DFT-PBE predicts that Mg2AuIn (Pmm2) (-2% biaxial strain in the (010) plane) has a volume of 20.6 A^3/atom.
DFT-r2SCAN predicts that monoclinic Ge2SeTe (Cm) (Cm order with 39% unlike pairs) has a ΔEf of -0.09 eV atom⁻¹.
DFT (LDA) predicts that Pb (Fd-3m) (at 1.5 GPa) has a lattice parameter a of 6.708 Å, a ρ_calc of 9.120 g/cm³, a ⟨dNN⟩ of 2.905 Å and a mean Pb-site bond distance (CN = 4) of 2.905 Å. In the lab, Pb (phase not stated) at ambient pressure shows a density of 11520 kg/m³ (100 K).
PET-OMat-S (machine-learned potential) predicts that Zn6S2Se3Te (Cm) (-2.4% uniaxial strain along [010]) has a volume of 23.1 A^3/atom.